First-principles data

With PBE, we obtain for tetragonal SrRuO3 [I4/mcm] a net moment of 0.35 μB per atom. In the lab, SrRuO3 (Pnma) shows a saturation moment per atom of 0.32 μB.
With PBE, we obtain for a (11-20) slab of rhombohedral B2NP [R3m] (7.2 Å thin film) (remark: doubtful: it includes the strain energy of another functional's geometry) a surface energy of 0.54 J/m².
With PET-MAD-S 1.6 (machine-learned potential), we obtain for the (10-10) surface of PbSnS2 [R-3m] (7.1 Å film) a surface energy of 0.26 J/m².
Calculations on the Cd_Al defect (14-fold site) in monoclinic IrCu2Al3 [C2/m] (1-in-12 replacement) with PBEsol yield a density of states within about 0.4 eV of the Fermi level of 0.241 states/eV per atom.
Calculations on monoclinic Ga4Al4N2As5P [Cm] with RPBE yield a mean electron mass of 0.10 electron masses.
With LDA, we obtain for a 2D form of rhombohedral TiPS3 [R-3] (2-layer stack) (remark: doubtful: it includes the strain energy of another functional's geometry) a cleavage energy of 0.33 J/m².
With PBEsol, we obtain for a (001) slab of monoclinic BiS2 [C2/m] (4.4 Å thin film) a surface energy of 0.17 J/m².
Calculations on monoclinic B4N3P [Cm] with PBEsol yield a lattice constant a of 10.21 Å, a lattice constant b of 2.704 Å, a lattice constant c of 4.748 Å, a density of 3.319 g/cm³, a mean distance to the nearest neighbour of 1.626 Å and a β of the conventional cell of 117.5 °.
With PBE, we obtain for A15 Nb3Pt [Pm-3n] (remark: doubtful) a density of states within about 0.4 eV of the Fermi level of 1.040 states/eV per atom.
With r²SCAN, we obtain for monoclinic HfZrN2 [P2/m] a density of states within about 0.4 eV of the Fermi level of 0.291 states/eV per atom.
Calculations on rhombohedral CdHgTe2 [R3m] with PBEsol (remark: doubtful: it includes the strain energy of another functional's geometry) yield an energy of formation of -0.27 eV per atom.
Calculations on trigonal YSc2N3 [P-3m1] with LDA yield a density of states within about 0.2 eV of the Fermi level of 0.032 states/eV per atom.